Calculated properties

| formula | symmetry | case | method | remark | result | measured |
|---|---|---|---|---|---|---|
| ZrCl4 (zirconium chloride) | P2/c | - | PET-MAD-S 1.6+D3(BJ) (machine-learned potential) | - | formation energy from the elements -2.16 eV per atom | formation enthalpy -230 kcal/mol, or -1.99 eV/atom (298 K) |
| In5Sb4Bi | Imm2 | - | SevenNet-0 (machine-learned potential) | - | Voigt–Reuss–Hill shear modulus 11.99 GPa; Young's modulus E in the Hill approximation 32.36 GPa; Voigt-Reuss-Hill Poisson ratio ν_VRH 0.349 | - |
| Nb3CN2 | P-6m2 | - | PBE | without LO-TO splitting | maximum zone-center phonon frequency (no LO-TO splitting) 654 cm-1 | - |
| Ta5NbN6 (tantalum niobium nitride) | Cm | neutral native N interstitial, 24-atom cell, chemical potentials of the pure elements | LDA | doubtful: it includes the strain energy of another functional's geometry | energy of formation -0.63 eV | - |